crystal	space group	functional	result
orthorhombic Mg2Ag3Zn	#65	r2SCAN meta-GGA	4d orbital population per Ag atom (occupied states) 9.9; EF-referenced center of mass of the occupied Ag 4d partial DOS -5.40 eV; 3d orbital population per Zn atom (occupied states) 10; EF-referenced center of mass of the occupied Zn 3d partial DOS -7.71 eV
BaPdNp2S4	Cmcm	r2SCAN meta-GGA	5p orbital population per Ba atom (occupied states) 6.0; normalized first moment of the occupied Ba 5p projected density of states about the VBM -13.68 eV; 4d orbital population per Pd atom (occupied states) 9.3; normalized first moment of the occupied Pd 4d projected density of states about the VBM -2.66 eV; 6d orbital population per Np atom (occupied states) 2.0; 5f orbital population per Np atom (occupied states) 4.2
monoclinic PbLa2Br8	#12	r2SCAN+rVV10	4p orbital population per Br atom (occupied states) 5.4; normalized first moment of the occupied Br 4p projected density of states about the VBM -1.88 eV
tetragonal CrRhSbO6	#102	r2SCAN+U	5p orbital population per Sb atom (occupied states) 1.0; normalized first moment of the occupied Sb 5p projected density of states about the VBM -6.15 eV; 2p orbital population per O atom (occupied states) 5.0; normalized first moment of the occupied O 2p projected density of states about the VBM -4.15 eV
cubic lead manganite (PbMnO3)	#221	r2SCAN+U	2p orbital population per O atom (occupied states) 4.9; EF-referenced center of mass of the occupied O 2p partial DOS -2.97 eV
tetragonal Sc2MnRu5Si2	#127	r2SCAN meta-GGA	3p orbital population per Si atom (occupied states) 2.7; EF-referenced center of mass of the occupied Si 3p partial DOS -4.23 eV
trigonal K3Ag2NpCl9	#164	r2SCAN+U	3p orbital population per K atom (occupied states) 6.0; normalized first moment of the occupied K 3p projected density of states about the VBM -13.52 eV; 4d orbital population per Ag atom (occupied states) 9.9; normalized first moment of the occupied Ag 4d projected density of states about the VBM -2.23 eV; 6d orbital population per Np atom (occupied states) 2.1; 5f orbital population per Np atom (occupied states) 3.8
monoclinic KAgBiCl6	#5	r2SCAN+rVV10	3p orbital population per K atom (occupied states) 6.0; normalized first moment of the occupied K 3p projected density of states about the VBM -11.69 eV; 4d orbital population per Ag atom (occupied states) 9.5; normalized first moment of the occupied Ag 4d projected density of states about the VBM -3.01 eV; 6s orbital population per Bi atom (occupied states) 2.0; normalized first moment of the occupied Bi 6s projected density of states about the VBM -8.86 eV